{"compound": "Hg2Ta2O7", "space_group": "Imma", "method": "r²SCAN", "remark": "without LO-TO splitting", "top optical phonon [cm-1]": 942}
{"compound": "Cs3AgO", "space_group": "P6_3/mmc", "method": "r²SCAN", "remark": "without LO-TO splitting", "top optical phonon [cm-1]": 312}
{"compound": "TiPN3", "space_group": "Cc", "method": "r²SCAN", "remark": "without LO-TO splitting", "top optical phonon [cm-1]": 1069}
{"compound": "Sc2Ge2O7", "space_group": "C2/c", "method": "r²SCAN", "remark": "without LO-TO splitting", "top optical phonon [cm-1]": 854}
{"compound": "TlCuThTeSe2", "space_group": "Cmcm", "method": "r2SCAN+rVV10", "remark": "without LO-TO splitting", "top optical phonon [cm-1]": 185}
{"compound": "Rb2NaBiF6", "space_group": "P21/c", "method": "r²SCAN", "remark": "without LO-TO splitting", "top optical phonon [cm-1]": 461}
{"compound": "Mg9Se8I2", "space_group": "P-4m2", "method": "r2SCAN+rVV10", "remark": "without LO-TO splitting", "top optical phonon [cm-1]": 340}
{"compound": "K2CaZrO4", "space_group": "C2/m", "method": "r²SCAN", "remark": "without LO-TO splitting", "top optical phonon [cm-1]": 579}
{"compound": "KCa(CO3)F", "space_group": "P-6m2", "method": "r²SCAN", "remark": "without LO-TO splitting", "top optical phonon [cm-1]": 1475}
{"compound": "LiCaMgSiN3", "space_group": "C2/m", "method": "r²SCAN", "remark": "without LO-TO splitting", "top optical phonon [cm-1]": 937}
{"compound": "Bi8GaB23S48", "space_group": "P1", "method": "r2SCAN+rVV10", "remark": "without LO-TO splitting", "top optical phonon [cm-1]": 984}
{"compound": "ScHO", "space_group": "R-3m", "method": "r²SCAN", "remark": "without LO-TO splitting", "top optical phonon [cm-1]": 1233}
{"compound": "KNaB10C2", "space_group": "I4/m", "method": "r²SCAN", "remark": "without LO-TO splitting", "top optical phonon [cm-1]": 1296}
{"compound": "Li4MoO5", "space_group": "P-1", "method": "HSE06", "remark": "without LO-TO splitting", "top optical phonon [cm-1]": 852}
{"compound": "TlBiTe2", "space_group": "R-3m", "method": "r2SCAN+rVV10", "remark": "without LO-TO splitting", "top optical phonon [cm-1]": 111}
{"compound": "Be4O(SO4)3", "space_group": "F-43c", "method": "r2SCAN+rVV10", "remark": "without LO-TO splitting", "top optical phonon [cm-1]": 1276}
{"compound": "LuZrO3Cl", "space_group": "P4/nmm", "method": "r2SCAN+rVV10", "remark": "without LO-TO splitting", "top optical phonon [cm-1]": 677}
{"compound": "LiAu2P", "space_group": "I4_1/amd", "method": "r2SCAN+rVV10", "remark": "without LO-TO splitting", "top optical phonon [cm-1]": 446}
{"compound": "BaNd2ZnO5", "space_group": "I4/mcm", "method": "r²SCAN", "remark": "without LO-TO splitting", "top optical phonon [cm-1]": 649}
{"compound": "Be2Os(CN)6", "space_group": "P1", "method": "r2SCAN+rVV10", "remark": "without LO-TO splitting", "top optical phonon [cm-1]": 2239}
{"compound": "Li3TlCl6", "space_group": "C2", "method": "r2SCAN+rVV10", "remark": "without LO-TO splitting", "top optical phonon [cm-1]": 321}
{"compound": "TaOCl2", "space_group": "C2/m", "method": "HSE06+D3", "remark": "without LO-TO splitting", "top optical phonon [cm-1]": 458}
{"compound": "Na7Hf6F31", "space_group": "R-3", "method": "r²SCAN", "remark": "without LO-TO splitting", "top optical phonon [cm-1]": 603}
{"compound": "BaGeF6", "space_group": "R-3m", "method": "r²SCAN", "remark": "without LO-TO splitting", "top optical phonon [cm-1]": 622}